Relaxed structures from a DFT study of a regular Si-Ge bond near the interface of SiO2 on Ge(001)

They can include metastable forms and reference structures, such as a clean host or a free molecule. Learned potentials proposed many of the starting structures, and made any amorphous part.

A reaction's end (Ge96H5O71Si30, charge +1), relaxed in r2SCAN:
202
Lattice="11.3532 0 0 0 11.3532 0 -0.0758 -0.4005 28.642" pbc="T T T"
O 11.338 5.711 0.373
O 5.652 11.226 0.377
H 1.008 9.598 0.588
Ge 9.752 10.119 0.657
Ge 6.938 6.852 0.792
Ge 10.271 4.377 0.874
Ge 3.653 3.705 1.045
Ge 6.7 1.137 1.051
Ge 2.008 1.864 1.12
Ge 4.529 10.058 1.064
Ge 1.125 6.77 1.206
Ge 8.421 5.446 2.15
Ge 11.131 8.566 2.226
Ge 0.05 2.749 2.303
Ge 5.661 8.325 2.31
Ge 8.425 11.304 2.312
Ge 5.462 2.741 2.367
Ge 2.865 11.305 2.39
Ge 2.721 5.457 2.463
Ge 9.78 6.984 3.617
Ge 9.906 1.342 3.683
Ge 7.024 4.114 3.678
Ge 4.197 6.949 3.727
Ge 1.332 9.849 3.68
Ge 7.086 9.776 3.728
Ge 4.234 1.286 3.896
Ge 1.321 4.108 3.901
Ge 8.455 2.723 5.113
Ge 5.64 5.547 5.133
Ge 11.228 5.614 5.136
Ge 2.752 8.396 5.1
Ge 11.297 11.261 5.129
Ge 8.468 8.37 5.154
Ge 5.669 11.182 5.193
Ge 2.775 2.693 5.262
Ge 9.896 9.809 6.55
Ge 1.335 1.284 6.614
Ge 7.075 1.289 6.572
Ge 4.226 4.143 6.59
Ge 9.832 4.174 6.551
Ge 1.339 6.996 6.557
Ge 7.032 6.967 6.565
Ge 4.173 9.791 6.555
Ge 5.638 2.707 7.991
Ge 11.272 2.752 7.96
Ge 2.775 5.564 7.969
Ge 8.436 5.563 7.999
Ge 5.599 8.376 7.961
Ge 11.297 8.408 8.001
Ge 2.767 11.213 7.991
Ge 8.477 11.219 7.977
Ge 4.198 1.279 9.396
Ge 9.88 1.318 9.37
Ge 1.36 4.138 9.396
Ge 7.042 4.134 9.419
Ge 4.196 6.972 9.393
Ge 9.866 6.977 9.418
Ge 1.354 9.822 9.43
Ge 7.019 9.8 9.371
Ge 5.612 -0.148 10.806
Ge 11.284 -0.068 10.807
Ge 2.777 2.696 10.812
Ge 8.467 2.697 10.803
Ge 5.607 5.549 10.814
Ge 11.303 5.553 10.822
Ge 2.798 8.401 10.804
Ge 8.425 8.408 10.816
Ge 7.049 1.262 12.202
Ge 4.212 4.104 12.22
Ge 9.898 4.087 12.223
Ge 1.386 6.998 12.204
Ge 7.004 6.984 12.245
Ge 9.823 9.893 12.194
Ge 1.355 1.3 12.273
Ge 4.195 9.805 12.258
Ge 11.3 8.507 13.509
Ge 5.653 2.657 13.611
Ge 2.805 5.542 13.598
Ge 8.45 5.515 13.568
Ge 2.753 -0.154 13.685
Ge 8.409 -0.107 13.713
Ge 11.295 2.699 13.724
Ge 5.577 8.386 13.711
Ge 9.924 6.999 14.809
Ge 4.19 1.283 15.046
Ge 7.082 4.072 15.007
Ge 1.344 4.226 15.072
Ge 4.14 6.96 15.118
Ge 1.345 9.771 15.122
Ge 9.846 1.284 15.173
Ge 6.98 9.798 15.153
Ge 0.377 6.191 16.205
Ge 3.051 3.018 16.307
Ge 5.491 5.312 16.342
Ge 8.704 8.469 16.273
Ge 8.795 3.077 16.445
Ge 2.233 7.862 16.364
Ge 5.538 -0.103 16.535
Ge 11.016 10.927 16.515
H 9.872 4.147 16.604
O 9.974 9.542 16.838
O 4.222 4.211 16.91
O 6.644 0.995 17.374
O 2.445 2.329 17.834
O 6.48 5.69 17.779
O 10.852 6.056 17.756
O 8.28 7.667 17.779
H 2.523 8.192 17.825
O 4.592 10.442 17.826
O 8.372 2.726 18.139
O 5.707 8.099 18.119
O 11.282 0.012 18.221
Si 6.942 7.092 18.455
Si 7.043 1.944 18.625
O 1.266 4.508 18.721
Si 5.165 9.389 18.924
O 5.868 2.978 18.987
Si 2.207 3.266 19.125
Si 0.143 5.579 19.158
O 8.943 10.586 19.34
Si 10.547 10.738 19.528
O 3.554 3.915 19.706
O 6.396 10.005 19.746
O 0.82 6.861 19.886
O 11.072 9.248 19.867
O 7.279 1.107 19.981
O 4.043 8.884 19.956
Si 5.075 3.739 20.147
O 10.388 4.89 20.093
O 7.265 7.024 20.061
Si 7.629 10.906 20.215
O 1.567 2.409 20.338
O 5.597 5.219 20.446
O 10.847 0.354 20.789
Si 0.496 8.183 20.759
Si 6.879 5.873 21.144
O 9.549 2.616 21.215
Si 9.569 4.231 21.309
O 8.063 4.787 21.27
Si 3.395 8.391 21.341
O 1.855 8.874 21.316
O 3.371 6.767 21.471
O 5.153 2.987 21.583
O 1.665 4.548 21.84
O 7.865 10.639 21.787
Si 10.444 1.444 21.902
Si 1.61 2.9 21.885
O 11.046 7.68 22.086
Si 2.665 5.688 22.463
O 0.365 2.166 22.584
O 6.475 6.372 22.646
O 4.19 9.075 22.581
O 2.895 2.423 22.727
O 10.305 4.609 22.711
Si 4.259 3.273 22.903
O 9.669 0.676 23.102
Si 8.182 0.063 23.166
O 3.864 4.833 23.156
O 7.173 1.303 23.399
O 1.762 6.583 23.476
Si 0.349 7.392 23.54
O 4.86 0.139 23.565
Si 4.363 9.996 23.894
O 8.318 5.328 24.145
Si 5.795 1.276 24.232
O 5.083 2.719 24.16
Si 9.907 5.144 24.173
Si 7.054 6.305 24.165
O 0.603 8.833 24.235
O 10.67 6.544 24.44
O 7.968 10.364 24.377
O 7.542 7.789 24.55
O 2.918 10.158 24.601
O 5.488 9.367 24.888
Si 7.09 9.228 25.11
Si 1.632 9.485 25.262
O 10.229 4.136 25.404
O 6.122 5.719 25.382
O 6.094 1.004 25.81
O 8.305 2.441 26.064
O 2.18 8.303 26.242
O 0.819 10.57 26.177
Si 9.207 3.69 26.579
H 9.669 7.953 26.638
O 7.48 9.261 26.697
Si 6.885 2.051 26.759
Si 6.536 4.976 26.783
O 6.016 3.436 26.864
O 8.168 4.912 26.94
Si 8.634 8.495 27.545
Si 0.748 -0.387 27.725
Si 2.525 8.276 27.791
O 9.966 3.238 27.929
O 1.682 0.856 28.064
O 5.928 5.768 28.075
O 7.237 1.457 28.209
H 3.913 3.654 28.247
O 3.943 8.885 28.162
O 1.428 9.495 28.433
O 10.733 -0.34 28.538
O 2.095 6.931 28.494
O 8.078 7.39 28.562

A reaction's end (Ge96H5O71Si30, charge +1), relaxed in r2SCAN:
202
Lattice="11.3532 0 0 0 11.3532 0 -0.0758 -0.4005 28.642" pbc="T T T"
O 11.294 5.705 0.352
O 5.62 11.222 0.362
Ge 9.722 10.007 0.724
Ge 6.913 6.854 0.818
Ge 10.252 4.377 0.896
Ge 6.678 1.119 1.035
Ge 3.632 3.721 1.035
Ge 4.469 10.069 1.047
Ge 1.986 1.883 1.121
Ge 1.09 6.795 1.15
Ge 8.411 5.463 2.171
Ge 11.169 8.573 2.223
Ge 5.45 2.75 2.343
Ge 0.04 2.764 2.331
Ge 5.614 8.34 2.3
Ge 8.399 11.3 2.315
Ge 2.687 5.485 2.426
Ge 2.834 11.317 2.376
Ge 9.78 7.017 3.616
Ge 9.889 1.34 3.69
Ge 7.004 4.116 3.672
Ge 4.166 6.953 3.718
Ge 7.055 9.764 3.73
Ge 1.325 9.871 3.679
Ge 4.214 1.296 3.875
Ge 1.318 4.139 3.902
Ge 8.433 2.727 5.112
Ge 5.615 5.55 5.123
Ge 11.209 5.63 5.136
Ge 2.731 8.403 5.097
Ge 11.28 11.26 5.134
Ge 8.447 8.369 5.156
Ge 5.646 11.195 5.183
Ge 2.767 2.707 5.253
Ge 9.819 4.177 6.545
Ge 4.159 9.795 6.549
Ge 1.324 1.294 6.605
Ge 7.056 1.291 6.57
Ge 4.211 4.149 6.591
Ge 1.323 7.003 6.56
Ge 7.01 6.966 6.562
Ge 9.874 9.81 6.552
Ge 5.624 2.711 7.991
Ge 11.26 2.756 7.957
Ge 2.761 5.571 7.969
Ge 8.421 5.564 7.995
Ge 5.583 8.38 7.957
Ge 11.28 8.412 8.002
Ge 2.753 11.218 7.985
Ge 8.461 11.223 7.977
Ge 4.186 1.281 9.394
Ge 9.869 1.32 9.367
Ge 1.348 4.14 9.394
Ge 7.031 4.135 9.418
Ge 4.184 6.976 9.393
Ge 9.852 6.976 9.416
Ge 1.343 9.826 9.427
Ge 7.006 9.801 9.37
Ge 5.6 -0.147 10.805
Ge 11.274 -0.066 10.806
Ge 2.765 2.698 10.811
Ge 8.458 2.698 10.803
Ge 5.597 5.552 10.812
Ge 11.292 5.553 10.821
Ge 2.786 8.403 10.803
Ge 8.413 8.408 10.814
Ge 7.04 1.261 12.2
Ge 4.204 4.104 12.218
Ge 9.89 4.086 12.223
Ge 1.378 6.996 12.203
Ge 6.995 6.984 12.245
Ge 9.816 9.89 12.191
Ge 1.347 1.3 12.273
Ge 4.186 9.805 12.258
Ge 11.292 8.504 13.508
Ge 5.646 2.658 13.61
Ge 2.798 5.54 13.601
Ge 8.444 5.515 13.567
Ge 2.745 -0.154 13.685
Ge 8.402 -0.111 13.71
Ge 11.288 2.698 13.725
Ge 5.568 8.385 13.712
Ge 9.921 6.993 14.811
Ge 4.187 1.28 15.044
Ge 7.077 4.072 15.006
Ge 1.341 4.22 15.077
Ge 4.134 6.958 15.121
Ge 1.339 9.766 15.119
Ge 9.84 1.279 15.169
Ge 6.978 9.792 15.152
Ge 0.373 6.185 16.21
Ge 3.05 3.011 16.311
Ge 5.49 5.311 16.347
Ge 8.7 8.459 16.276
Ge 8.791 3.074 16.439
Ge 2.226 7.86 16.366
Ge 5.54 -0.104 16.531
Ge 11.01 10.919 16.51
H 9.871 4.143 16.594
O 9.969 9.535 16.838
O 4.222 4.206 16.908
O 6.645 0.991 17.374
O 2.462 2.321 17.844
O 6.473 5.681 17.791
O 10.854 6.038 17.763
O 8.288 7.647 17.78
H 2.516 8.196 17.825
O 4.595 10.435 17.818
O 8.373 2.727 18.135
O 5.723 8.097 18.114
O 11.283 0.003 18.214
Si 6.948 7.082 18.462
Si 7.049 1.94 18.625
O 1.269 4.49 18.728
Si 5.17 9.384 18.916
O 5.873 2.968 18.997
Si 2.226 3.262 19.135
Si 0.157 5.571 19.163
O 8.951 10.566 19.342
Si 10.556 10.727 19.525
O 3.569 3.932 19.702
O 6.395 10.005 19.744
O 0.844 6.858 19.872
O 4.042 8.87 19.936
O 11.09 9.241 19.869
O 7.298 1.1 19.977
O 10.412 4.895 20.12
O 7.27 7.017 20.07
Si 5.083 3.733 20.156
Si 7.636 10.896 20.211
O 1.606 2.4 20.355
O 5.62 5.202 20.472
O 10.856 0.352 20.778
Si 0.513 8.172 20.756
O 9.566 2.613 21.222
Si 6.899 5.867 21.161
Si 9.593 4.227 21.331
O 8.091 4.791 21.292
Si 3.413 8.381 21.332
O 1.871 8.861 21.32
O 3.39 6.757 21.471
O 5.144 2.969 21.587
O 7.871 10.627 21.783
Si 10.459 1.435 21.899
Si 1.629 2.893 21.902
O 1.683 4.542 21.853
O 11.06 7.653 22.075
Si 2.683 5.686 22.472
O 0.38 2.153 22.586
O 4.232 9.071 22.55
O 10.327 4.587 22.739
O 6.501 6.36 22.668
O 2.902 2.422 22.765
Si 4.27 3.269 22.918
O 9.688 0.658 23.096
Si 8.2 0.05 23.159
O 3.883 4.831 23.166
O 7.2 1.297 23.398
O 1.781 6.592 23.477
Si 0.366 7.398 23.536
O 4.886 0.135 23.551
Si 4.382 9.99 23.869
Si 5.818 1.268 24.224
O 5.112 2.715 24.165
Si 9.939 5.139 24.198
O 8.349 5.318 24.175
Si 7.075 6.283 24.188
O 0.594 8.857 24.196
O 10.697 6.544 24.447
O 7.987 10.348 24.369
O 2.928 10.15 24.544
O 7.55 7.77 24.585
O 5.501 9.364 24.873
Si 7.098 9.222 25.107
Si 1.625 9.522 25.222
O 10.262 4.141 25.443
O 6.151 5.677 25.402
O 6.121 0.987 25.802
O 8.338 2.422 26.064
O 0.84 10.684 26.076
O 2.118 8.368 26.243
Si 9.232 3.672 26.599
H 9.643 7.902 26.641
O 7.492 9.278 26.697
Si 6.919 2.018 26.759
Si 6.559 4.947 26.809
O 6.056 3.4 26.904
O 8.194 4.888 26.978
Si 8.624 8.48 27.538
Si 0.831 10.953 27.658
Si 2.329 8.424 27.832
O 9.957 3.162 27.961
O 1.601 0.939 28.056
O 5.944 5.745 28.088
H 10.139 0.589 28.166
O 7.304 1.376 28.188
H 3.876 3.655 28.229
O 3.814 8.921 28.189
O 10.627 -0.239 28.311
O 1.981 6.991 28.438
O 1.29 9.59 28.413
O 8.047 7.433 28.607

A reaction's end (Ge96H5O71Si30, charge +1), relaxed in r2SCAN:
202
Lattice="11.3532 0 0 0 11.3532 0 -0.0758 -0.4005 28.642" pbc="T T T"
O 7.278 8.575 0.1
H 6.716 9.412 0.272
O 11.334 5.689 0.361
O 5.897 10.808 0.55
Ge 9.881 10.031 0.691
Ge 10.257 4.384 0.887
Ge 6.698 6.906 0.926
Ge 3.634 3.655 1.038
Ge 6.732 0.994 1.058
Ge 1.941 1.861 1.099
Ge 1.162 6.748 1.147
Ge 4.417 9.973 1.163
Ge 8.443 5.562 2.116
Ge 11.223 8.525 2.195
Ge 0.003 2.735 2.323
Ge 5.45 2.651 2.323
Ge 8.478 11.217 2.316
Ge 2.818 -0.008 2.403
Ge 2.694 5.406 2.453
Ge 5.444 8.268 2.542
Ge 7.007 4.117 3.589
Ge 9.823 7.028 3.627
Ge 9.893 1.301 3.699
Ge 7.066 9.736 3.749
Ge 1.339 9.834 3.68
Ge 4.222 1.269 3.914
Ge 1.292 4.082 3.907
Ge 4.069 6.83 3.88
Ge 8.432 2.725 5.074
Ge 11.208 5.596 5.142
Ge 11.294 11.23 5.139
Ge 5.627 5.466 5.158
Ge 8.459 8.347 5.17
Ge 2.686 8.377 5.166
Ge 5.656 11.162 5.205
Ge 2.759 2.678 5.271
Ge 9.813 4.149 6.544
Ge 1.327 1.258 6.62
Ge 7.058 1.292 6.561
Ge 4.207 4.1 6.624
Ge 7.021 6.927 6.562
Ge 1.286 6.973 6.602
Ge 4.162 9.766 6.569
Ge 9.88 9.792 6.562
Ge 5.623 2.675 8.014
Ge 11.257 2.73 7.955
Ge 2.76 5.549 7.98
Ge 8.424 5.534 8.004
Ge 5.591 8.346 7.96
Ge 11.259 8.391 8.033
Ge 2.758 11.191 8.002
Ge 8.464 11.219 7.968
Ge 4.187 1.251 9.413
Ge 9.867 1.303 9.371
Ge 1.345 4.115 9.394
Ge 7.029 4.115 9.427
Ge 4.185 6.955 9.399
Ge 9.84 6.951 9.435
Ge 1.341 9.803 9.438
Ge 7.011 9.786 9.359
Ge 11.272 -0.082 10.807
Ge 2.765 2.681 10.814
Ge 8.458 2.682 10.807
Ge 5.597 5.536 10.82
Ge 11.295 5.531 10.823
Ge 2.789 8.384 10.809
Ge 8.406 8.396 10.817
Ge 5.608 11.18 10.81
Ge 7.041 1.247 12.203
Ge 4.201 4.091 12.221
Ge 9.892 4.07 12.225
Ge 1.378 6.976 12.203
Ge 6.99 6.977 12.248
Ge 9.815 9.876 12.189
Ge 1.343 1.287 12.269
Ge 4.192 9.786 12.258
Ge 11.288 8.483 13.501
Ge 5.643 2.645 13.609
Ge 2.801 5.532 13.605
Ge 8.446 5.507 13.559
Ge 2.746 -0.169 13.667
Ge 8.41 -0.117 13.707
Ge 11.292 2.686 13.726
Ge 5.572 8.379 13.722
Ge 9.912 6.985 14.813
Ge 4.17 1.271 15.031
Ge 7.083 4.064 14.993
Ge 1.336 4.218 15.077
Ge 4.141 6.95 15.125
Ge 1.349 9.746 15.092
Ge 9.851 1.264 15.171
Ge 6.984 9.799 15.153
Ge 0.37 6.187 16.209
Ge 3.046 3.008 16.301
Ge 5.506 5.306 16.341
Ge 8.699 8.463 16.278
Ge 8.803 3.072 16.419
Ge 2.231 7.853 16.361
Ge 5.532 -0.094 16.515
Ge 11.037 10.896 16.488
H 9.887 4.139 16.565
O 9.997 9.511 16.825
O 4.237 4.193 16.872
O 6.599 1.056 17.335
O 2.455 2.351 17.845
O 6.485 5.677 17.791
O 10.849 6.071 17.761
O 8.256 7.685 17.79
H 2.511 8.204 17.819
O 4.594 10.434 17.798
O 8.37 2.745 18.112
O 5.666 8.06 18.13
O 0.026 -0.043 18.183
Si 6.928 7.085 18.469
Si 7.025 1.988 18.591
O 1.216 4.492 18.754
Si 5.179 9.393 18.901
O 5.878 3.042 18.974
Si 2.233 3.303 19.129
Si 0.137 5.612 19.171
O 8.992 10.684 19.243
Si 10.594 10.762 19.496
O 3.571 4.037 19.625
O 6.471 9.999 19.63
O 7.253 1.129 19.932
O 0.834 6.898 19.873
O 11.037 9.267 19.922
O 4.083 8.955 19.986
Si 5.064 3.787 20.128
O 10.37 4.979 20.13
O 7.266 7.03 20.074
Si 7.666 10.939 20.118
O 1.699 2.416 20.371
O 5.605 5.238 20.514
O 10.902 0.422 20.717
Si 0.508 8.204 20.776
O 9.576 2.66 21.178
Si 6.892 5.901 21.185
Si 9.58 4.27 21.335
O 8.068 4.81 21.326
O 1.87 8.914 21.301
Si 3.412 8.437 21.351
O 5.069 2.967 21.528
O 3.388 6.812 21.464
O 7.916 10.658 21.681
Si 10.48 1.485 21.846
O 1.711 4.576 21.83
Si 1.656 2.929 21.909
O 11.093 7.672 22.111
Si 2.707 5.72 22.458
O 0.382 2.207 22.557
O 4.199 9.098 22.606
O 10.319 4.612 22.744
O 6.511 6.422 22.689
O 2.892 2.474 22.834
Si 4.276 3.304 22.901
O 9.703 0.696 23.026
Si 8.222 0.08 23.059
O 3.921 4.874 23.134
O 7.205 1.306 23.327
O 4.869 0.181 23.519
O 1.807 6.584 23.494
Si 0.4 7.398 23.569
Si 4.38 10.045 23.902
O 5.172 2.77 24.115
Si 5.833 1.301 24.169
Si 9.939 5.155 24.208
O 8.351 5.358 24.188
Si 7.074 6.315 24.212
O 0.67 8.835 24.248
O 8.025 10.344 24.227
O 10.719 6.546 24.472
O 2.952 10.206 24.629
O 7.545 7.79 24.655
O 5.546 9.448 24.88
Si 7.149 9.293 25.055
Si 1.68 9.494 25.303
O 10.237 4.136 25.439
O 6.144 5.689 25.414
O 6.111 1.014 25.747
O 8.304 2.431 26.094
O 0.825 10.547 26.201
O 2.272 8.319 26.256
Si 9.217 3.672 26.607
O 7.673 9.497 26.596
Si 6.877 2.018 26.756
Si 6.556 4.958 26.818
O 6.036 3.418 26.93
O 8.184 4.9 26.988
H 8.98 7.313 27.132
Si 8.453 8.581 27.663
Si 2.459 8.319 27.849
Si 0.813 10.816 27.796
O 9.949 3.202 27.964
O 1.64 0.82 28.086
O 5.958 5.801 28.087
O 7.147 1.296 28.164
H 3.876 3.647 28.247
O 3.958 8.745 28.279
O 2.067 6.872 28.414
O 1.482 9.478 28.484
O 10.725 10.941 28.52

A reaction's end (Ge96H5O71Si30, charge +1), relaxed in r2SCAN:
202
Lattice="11.3532 0 0 0 11.3532 0 -0.0758 -0.4005 28.642" pbc="T T T"
O 10.944 0.09 0.062
O 8.13 8.126 0.196
O 11.35 5.709 0.348
O 5.686 11.185 0.352
Ge 10.311 4.362 0.856
Ge 6.98 6.909 0.872
Ge 10.062 10.173 0.948
Ge 6.696 1.119 1.022
Ge 4.548 10.023 1.044
Ge 2.063 1.845 1.111
Ge 3.709 3.677 1.059
Ge 1.225 6.722 1.118
Ge 8.485 5.451 2.152
Ge 0.097 2.735 2.283
Ge 11.322 8.463 2.261
Ge 8.402 11.299 2.319
Ge 5.503 2.715 2.389
Ge 5.65 8.323 2.364
Ge 2.914 11.29 2.377
Ge 2.763 5.428 2.452
Ge 9.84 6.985 3.623
Ge 9.944 1.334 3.672
Ge 7.063 4.115 3.668
Ge 1.408 9.863 3.701
Ge 4.201 6.928 3.752
Ge 7.104 9.751 3.756
Ge 4.262 1.262 3.906
Ge 1.346 4.101 3.894
Ge 8.485 2.717 5.109
Ge 5.666 5.532 5.136
Ge 11.26 5.602 5.143
Ge 2.779 8.382 5.131
Ge 11.324 11.248 5.13
Ge 8.51 8.355 5.161
Ge 5.7 11.178 5.213
Ge 2.803 2.686 5.258
Ge 1.362 1.279 6.613
Ge 7.106 1.287 6.58
Ge 4.25 4.132 6.594
Ge 9.865 4.161 6.555
Ge 1.358 6.984 6.575
Ge 7.06 6.955 6.566
Ge 4.208 9.781 6.572
Ge 9.923 9.801 6.558
Ge 5.661 2.7 7.997
Ge 11.299 2.742 7.967
Ge 8.461 5.55 8.001
Ge 2.801 5.555 7.977
Ge 5.63 8.364 7.97
Ge 11.318 8.4 8.012
Ge 2.79 11.205 7.994
Ge 8.505 11.214 7.984
Ge 4.218 1.273 9.401
Ge 9.903 1.313 9.377
Ge 1.382 4.132 9.403
Ge 7.063 4.128 9.423
Ge 4.218 6.966 9.4
Ge 9.884 6.97 9.424
Ge 1.376 9.818 9.436
Ge 7.044 9.795 9.378
Ge 11.305 -0.073 10.813
Ge 2.794 2.689 10.82
Ge 8.486 2.692 10.808
Ge 5.627 5.543 10.818
Ge 11.321 5.547 10.828
Ge 2.818 8.397 10.808
Ge 8.444 8.402 10.824
Ge 5.63 11.198 10.811
Ge 7.065 1.258 12.205
Ge 4.227 4.101 12.223
Ge 9.912 4.085 12.229
Ge 1.401 6.999 12.208
Ge 7.018 6.98 12.249
Ge 9.842 9.892 12.2
Ge 1.369 1.296 12.283
Ge 4.209 9.803 12.264
Ge 11.316 8.509 13.518
Ge 5.665 2.651 13.612
Ge 2.817 5.541 13.599
Ge 8.462 5.512 13.574
Ge 2.764 -0.157 13.695
Ge 8.424 -0.108 13.718
Ge 11.303 2.696 13.731
Ge 5.589 8.381 13.712
Ge 9.932 7.002 14.811
Ge 7.088 4.068 15.008
Ge 4.199 1.287 15.051
Ge 1.353 4.227 15.072
Ge 4.147 6.96 15.119
Ge 1.354 9.775 15.139
Ge 6.991 9.794 15.15
Ge 9.852 1.289 15.186
Ge 0.383 6.193 16.203
Ge 3.054 3.022 16.312
Ge 5.494 5.309 16.337
Ge 8.714 8.473 16.278
Ge 2.241 7.858 16.37
Ge 5.545 -0.11 16.527
Ge 8.79 3.078 16.462
Ge 11.022 10.936 16.533
H 9.867 4.148 16.627
O 9.979 9.55 16.842
O 4.218 4.222 16.921
O 6.657 0.977 17.37
O 10.841 6.071 17.745
O 2.418 2.331 17.827
O 6.508 5.697 17.753
O 8.285 7.69 17.79
H 2.531 8.175 17.834
O 4.592 10.437 17.811
O 5.704 8.094 18.12
O 11.263 0.023 18.243
O 8.347 2.734 18.152
Si 6.947 7.095 18.449
Si 7.019 1.939 18.623
O 1.249 4.523 18.707
Si 5.153 9.385 18.918
O 5.819 2.954 18.961
Si 2.166 3.265 19.119
Si 0.113 5.578 19.149
O 8.913 10.613 19.352
Si 10.519 10.739 19.542
O 3.514 3.889 19.72
O 6.373 10.001 19.757
O 0.768 6.851 19.909
O 4.011 8.886 19.93
O 11.015 9.233 19.853
O 7.235 1.115 19.989
Si 5.045 3.731 20.124
O 10.351 4.861 20.055
O 7.265 7.011 20.055
Si 7.596 10.917 20.227
O 1.497 2.425 20.328
O 5.57 5.22 20.367
O 10.833 0.326 20.823
Si 0.448 8.188 20.76
Si 6.849 5.839 21.103
O 9.533 2.592 21.206
O 8.025 4.744 21.23
Si 9.538 4.208 21.278
Si 3.352 8.415 21.318
O 1.812 8.893 21.28
O 3.336 6.791 21.461
O 5.155 3.021 21.58
O 1.627 4.563 21.835
O 7.826 10.658 21.802
Si 10.426 1.433 21.918
Si 1.575 2.914 21.876
O 11.013 7.718 22.105
Si 2.627 5.71 22.452
O 4.127 9.135 22.546
O 0.344 2.169 22.594
O 6.416 6.294 22.608
O 2.881 2.44 22.685
O 10.273 4.615 22.672
Si 4.235 3.301 22.885
O 9.632 0.687 23.122
O 3.828 4.856 23.139
Si 8.139 0.088 23.179
O 7.132 1.329 23.413
O 1.731 6.608 23.465
O 4.811 0.179 23.583
Si 0.322 7.419 23.556
Si 4.275 10.04 23.875
Si 9.891 5.141 24.14
O 8.302 5.336 24.122
Si 7.025 6.295 24.111
Si 5.75 1.314 24.242
O 5.047 2.761 24.156
O 0.559 8.836 24.29
O 10.643 6.541 24.43
O 7.48 7.815 24.391
O 7.896 10.391 24.394
O 2.833 10.211 24.574
O 5.402 9.37 24.843
Si 6.997 9.211 25.023
Si 1.598 9.5 25.313
O 10.224 4.127 25.363
O 6.14 5.758 25.386
O 6.046 1.072 25.827
O 8.279 2.481 26.055
O 2.235 8.334 26.244
O 0.773 10.551 26.255
Si 9.221 3.703 26.56
H 9.336 7.461 26.575
O 7.357 9.124 26.622
Si 6.866 2.103 26.766
Si 6.581 5.04 26.789
O 6.036 3.512 26.912
O 8.216 4.959 26.929
Si 8.486 8.311 27.415
Si 2.495 8.33 27.829
Si 0.891 10.842 27.843
O 9.974 3.239 27.908
H 9.478 9.384 27.945
O 1.763 0.823 28.08
O 6.057 5.916 28.059
O 7.229 1.48 28.202
O 3.998 8.775 28.199
H 3.979 3.652 28.27
O 2.122 6.879 28.398
O 1.518 9.474 28.499
